When the reaction MoO(CH2CHCHCH2)* → MoO* + CH2CHCHCH2* on Mo(110) is calculated with harmonic transition-state theory on optB88-vdW//rev-vdW-DF2 (remark: the same calculation in rev-vdW-DF2 missed its lab check on barriers), the base-10 logarithm of the per-site reverse rate constant in s⁻¹ at 300 °C and unit coverages is 8.7.
When the breakup of a C6 chain into CCCC and C2 (all adsorbed) on the nickel/silicon-terminated (111) face of NiSi (chain-C6: a chain of bare carbon atoms) is calculated with harmonic transition-state theory on rev-vdW-DF2 (remark: this method missed its lab check on barriers; the saddle has no imaginary mode on a rigid slab; the barrier may be too low, as DFT didn't follow the whole path), the base-10 logarithm of the per-site reverse rate constant in s⁻¹ at 300 °C and unit coverages is -1.0.
When the loss of CH3C(CH2)CH3 from Ti(CH3C(CH2)CH3)(CH3)Cl2* to form Ti(CH3)Cl2* + CH3C(CH2)CH3* on γ-TiAl(110) (Al-terminated) is calculated with harmonic transition-state theory on r²SCAN+rVV10//rev-vdW-DF2 (remark: the same calculation in rev-vdW-DF2 missed its lab check on barriers; the energy of spin polarization is rev-vdW-DF2's; no saddle, as the path falls straight to the products; the slab's lower magnetic state isn't used), the base-10 logarithm of the per-site reverse rate constant in s⁻¹ at 300 °C and unit coverages is 10.6.
When the adsorbate reaction HI* + O* ⟶ OH* + I* on the (111) surface of copper is calculated with harmonic transition-state theory on RPBE//rev-vdW-DF2 (remark: probably too high; no saddle, as the path falls straight to the products), the base-10 logarithm of the per-site reverse rate constant in s⁻¹ at 300 °C and unit coverages is -2.7.
We ran harmonic transition-state theory on rev-vdW-DF2 on the surface reaction MoO(HCl)(NH)Cl2(ads) → MoO(NH)Cl2(ads) + HCl(ads) on Mo/N-terminated β-Mo2N(001) (remark: this method missed its lab check on barriers; a lower minimum than the products' lies just after the saddle; only an estimate, as no saddle converged) and found that its base-10 logarithm of the per-site reverse rate constant in s⁻¹ at 300 °C and unit coverages is 9.8.
We ran harmonic transition-state theory on rev-vdW-DF2 on the H-elimination step SiH3N(C(CH3)(NCH3))(CH3)(ad) → SiH2N(C(CH3)(NCH3))(CH3)(ad) + H(ad) on Ru(0001) (remark: this method missed its lab check on barriers; it probably has a faster way to split; no saddle, as the path falls straight to the products; a reactant or product has no intact minimum) and found that its base-10 logarithm of the per-site reverse rate constant in s⁻¹ at 300 °C and unit coverages is 5.9.
When the reaction IrCl(CO)3* + Zn* → Ir(CO)3* + ZnCl* on Ir(111) is calculated with harmonic transition-state theory on r²SCAN+rVV10//rev-vdW-DF2 (remark: the same calculation in rev-vdW-DF2 missed its lab check on barriers), the base-10 logarithm of the per-site reverse rate constant in s⁻¹ at 300 °C and unit coverages is 8.7.
When the reaction MoO2Cl* → MoOCl* + O* on Si-terminated tetragonal MoSi2(112) is calculated with harmonic transition-state theory on r²SCAN+rVV10//rev-vdW-DF2 (remark: the same calculation in rev-vdW-DF2 missed its lab check on barriers; the saddle has no imaginary mode on a rigid slab), the base-10 logarithm of the per-site reverse rate constant in s⁻¹ at 300 °C and unit coverages is 2.3.
When splitting of chemisorbed BBB into adsorbed B2 and a boron adatom on Si-terminated CoSi2(111) is calculated with harmonic transition-state theory on r²SCAN+rVV10//rev-vdW-DF2 (remark: the same calculation in rev-vdW-DF2 missed its lab check on barriers; the saddle has no imaginary mode on a rigid slab; the surface itself rearranges; a lower path, on which other bonds change too, may exist), the base-10 logarithm of the per-site reverse rate constant in s⁻¹ at 300 °C and unit coverages is 1.5.
When the step in which adsorbed Al(CH3)3Cl and adsorbed ScCl2 react to give adsorbed Al(CH3)2Cl and adsorbed Sc(CH3)Cl2 on Al/Sc-terminated Al3Sc(111) is calculated with harmonic transition-state theory on RPBE//rev-vdW-DF2 (remark: the saddle is only one stage's, and another may be higher; DFT didn't follow the whole path), the base-10 logarithm of the per-site reverse rate constant in s⁻¹ at 300 °C and unit coverages is 6.6.
When the reaction Rh(EtCp)(CO)2* + O* → Rh(cyclo[C(CHCH3)CHCHCHCH])(CO)2* + OH* on Rh(111) is calculated with harmonic transition-state theory on r²SCAN+rVV10//rev-vdW-DF2 (remark: the same calculation in rev-vdW-DF2 missed its lab check on barriers; a ligand is bound by another atom than usual; the barrier may be too low, as DFT didn't follow the whole path; the slab's lower magnetic state isn't used), the base-10 logarithm of the per-site reverse rate constant in s⁻¹ at 300 °C and unit coverages is -1.2.
When the reaction TiCpCl3* → TiCpCl2* + Cl* on Si-terminated C49-TiSi2(021) (axes a < c < b) is calculated with harmonic transition-state theory on optB88-vdW//rev-vdW-DF2 (remark: the same calculation in rev-vdW-DF2 missed its lab check on barriers; the surface itself rearranges; DFT didn't follow the whole path), the base-10 logarithm of the per-site reverse rate constant in s⁻¹ at 300 °C and unit coverages is -4.0.
When the reaction COH* → OH* + C* on Al-terminated Al3Ti(110) is calculated with harmonic transition-state theory on rev-vdW-DF2 (remark: this method missed its lab check on barriers; a lower minimum than the products' lies just after the saddle), the base-10 logarithm of the per-site reverse rate constant in s⁻¹ at 300 °C and unit coverages is -1.6.
We ran harmonic transition-state theory on RPBE//rev-vdW-DF2 on the surface reaction AlH(CH3)F_ads → Al(CH3)F_ads + H_ads on IrAl(110), Al/Ir termination (remark: no saddle was found on the path) and found that its base-10 logarithm of the per-site reverse rate constant in s⁻¹ at 300 °C and unit coverages is 11.8 and its log10 of the reaction probability per gas-surface collision at 300 °C is 0.0.
We ran harmonic transition-state theory on RPBE//rev-vdW-DF2 on splitting of chemisorbed CH3CH2CH2CH3 into adsorbed CH3CH2CH2CH2 and a hydrogen adatom on Al-terminated RuAl(100) and found that its base-10 logarithm of the per-site reverse rate constant in s⁻¹ at 300 °C and unit coverages is -0.2 and its log10 of the reaction probability per gas-surface collision at 300 °C is -19.3.
We ran harmonic transition-state theory on r²SCAN+rVV10//rev-vdW-DF2 on the reaction Al(iPr-amd)Cl* → AlCl* + iPr-amd* on Al/Co-terminated CoAl(110) (iPr-amd: N,N'-diisopropylacetamidinate) (remark: the same calculation in rev-vdW-DF2 missed its lab check on barriers; the slab's lower magnetic state isn't used) and found that its base-10 logarithm of the per-site reverse rate constant in s⁻¹ at 300 °C and unit coverages is 7.9.